Compound, Space group, Case, Theory, Remark, Result
(0 0 1) Y5Ir2 surface, C2/c, 3.5 Å film, HSE06, doubtful: it includes the strain energy of another functional's geometry, surface formation energy 1.12 J/m2
(0 0 1) MgH2OCl2 surface, Pnma, 11.3 Å film, HSE06, -, surface formation energy 0.89 J/m2
(1 0 0) SrScPd2Al surface, I-4m2, 6.4 Å film, HSE06, -, calculated electronic band gap 0.00 eV
MgLu3Rh3ZnCu, Pm, -, r2SCAN, -, density of states within about 0.4 eV of the Fermi energy 0.419 states/eV per atom; mixing enthalpy with respect to Amm2 MgLu3Rh3Zn2 and Amm2 MgLu3Rh3Cu2 -4.975 meV per atom
Ba6Au3Sb2As, Immm, -, PET-OMat-S (machine-learned potential), -, E_form -0.94 eV per atom
La6CN2O3, C2/m, -, OFR2, -, density of states within about 0.4 eV of the Fermi energy 0.259 states/eV per atom
Cu3AsS4, P-43m, "Te substituting for S, 1 in 16", r2SCAN, -, ΔE_sub 0.81 eV
ScZr4N, P-1, "neutral point defect H_i, 36-atom cell", HSE12s, -, density of states within about 0.4 eV of the Fermi energy 0.650 states/eV per atom